DFT-PBEsol run on GaAlNP (Pmm2), neutral V_{Al}, 32-atom cell (remark: doubtful) finished: density of states within about 0.4 eV of the Fermi level = 0.151 states/eV per atom
DFT (r2SCAN) run on Cd₈S₇Se (Cmmm), neutral V_{S} (site 3 of 3), 32-atom cell finished: mean outward shift of the defect site's first shell of neighbours = -0.082 Å, largest shift of a host atom = 0.654 Å
DFT-PBEsol run on CdHgS₂ (R3m), (112̄0) face, 6.2 Å film finished: electron affinity = 4.4 eV
rev-vdW-DF2 run on Ru₂Cl₃Br₃ (Amm2), neutral V_{Br} (site 2 of 2), 32-atom cell finished: mean outward shift of the defect site's first shell of neighbours = 0.121 Å, largest shift of a host atom = 0.185 Å
DFT-PBE run on vanadium(II) oxide (VO) (I4/mmm) finished: largest spin moment on one atom = 2.087 μB
DFT (LDA) run on BiSc3SeTe5 (Cm) finished: formation energy = -0.9 eV per atom
rSCAN run on AlB₂P₂Sb (P3m1), (112̄0) face, 3.6 Å film (remark: doubtful: it includes the strain energy of another functional's geometry) finished: surface energy = 0.6 J/m²
DFT (r2SCAN) run on TiTaSi₄ (C2) finished: lattice constant a = 3.534 Å, lattice constant b = 13.74 Å, lattice constant c = 3.574 Å
DFT-PBEsol run on VCoSi (Pnma), (010) face, 8.8 Å film finished: work function = 4.8 eV
DFT-PBEsol run on Na₆SbBi (P6̄m2), (112̄0) face, 13.4 Å film finished: surface energy = 0.4 J/m²
PET-OMat-S (machine-learned potential) run on W2Mo2Se7Te (Pm), neutral Mo-on-Se antisite (site 2 of 7), 24-atom cell, from the pure elements (remark: doubtful: it includes the strain energy of another functional's geometry) finished: formation energy = 4.7 eV
SevenNet-l3i5+D3(BJ) (machine-learned potential) run on Pb₃SnO₄ (Pm), 2D sheet, 1 layer finished: cleavage energy = 0.4 J/m²
DFT-PBEsol run on K5Cl3Br2 (R-3m), Sr substituting for K (site 3 of 3), 20% Sr finished: lattice constant a = 4.362 Å, lattice constant c = 58.21 Å, mean distance from the doped site to its 6 nearest neighbours = 3.244 Å, change in volume per atom = -1.025 %
DFT-PBEsol run on CoNi3Si8 (Cmmm), Mn substituting for Ni (site 1 of 2), 1 in 6 finished: lattice constant a = 7.569 Å, lattice constant b = 10.71 Å, lattice constant c = 3.785 Å, mean distance from the doped site to its 8 nearest neighbours = 2.293 Å, change in volume per atom = 0.008 %
DFT (LDA) run on PdNi (R3̄m), (101̄0) face, 5.3 Å film finished: surface energy = 2.3 J/m²
PBE+D3(BJ) run on Sr2H2ClBr (P4mm), S substituting for Cl, 1 in 4 finished: net spin moment of the cell = 1 μB, largest spin moment on one atom = 0.595 μB
DFT-PBEsol run on Ag₈OF₃ (P3̄m1) finished: formation energy = -0.5 eV per atom
DFT (r2SCAN) run on disilicon carbide (Si₂C) (Fd3̄m), (001) face, 6.1 Å film finished: work function = 3.8 eV
DFT-PBE run on copper diselenide (CuSe₂) (Pnnm), (100) face, 7.6 Å film finished: mean distance to the nearest neighbour = 2.393 Å, distance between the film's outermost nuclei = 6.947 Å, shortest distance between two atoms = 2.362 Å
DFT-PBE run on Ru2CoCuAl8 (P4/mmm) finished: bulk modulus = 118 GPa
DFT-PBE run on epsilon-Ti2N (P42/mnm) finished: density of states within about 0.2 eV of the Fermi level = 0.484 states/eV per atom
DFT (r2SCAN) run on NbTaS₃Se (Pm) (remark: doubtful) finished: density of states within about 0.4 eV of the Fermi level = 0.614 states/eV per atom
DFT (LDA) run on SnPtS₂Se₂ (P3m1) finished: calculated widest gap near the Fermi level = 0.250 eV, calculated gap between filled and empty levels = 0.250 eV
DFT (LDA) run on Sn₂Ge₅Si (P3m1), In_{Sn} (next to 1 Ge and 3 Si), 25% In (remark: doubtful: the smearing may have much effect on the result) finished: net spin moment of the cell = 0.113 μB, largest spin moment on one atom = 0.022 μB
DFT-PBEsol run on Cd₈Te₆SeS (F4̄3m) finished: hole mass (harmonic mean over directions) = 0.133 m_e, energy of mixing from Cd4Te3Se and Cd4Te3S in the P-43m structure = 0.706 meV/atom
DFT-PBE run on C14 TaCo2 (P63/mmc), (10-10) surface, 4.1 Å film finished: mean distance to the nearest neighbour = 2.418 Å, distance between the film's outermost nuclei = 2.796 Å, shortest distance between two atoms = 2.305 Å
LAK run on HfTa₂C₃ (I4/mmm) finished: density of states within about 0.4 eV of the Fermi level = 0.267 states/eV per atom
DFT (r2SCAN) run on indium metal (In) (I4/mmm) finished: density of states within about 0.4 eV of the Fermi level = 0.419 states/eV per atom
DFT-PBE run on InAlPAs (Pm), (010) face, 18.4 Å film finished: ionization energy = 5.1 eV
DFT-PBEsol run on barium silicide (BaSi₂) (P6/mmm), neutral V_{Ba}, 36-atom cell finished: density of states within about 0.4 eV of the Fermi level = 0.559 states/eV per atom
DFT-PBEsol run on zinc silicon nitride (ZnSiN₂) (P3m1) (remark: without LO-TO splitting) finished: highest zone-center phonon = 1000 cm⁻¹
DFT (r2SCAN) run on Ta₄Nb₂N₃ (Cm) finished: calculated band gap = 0.0 eV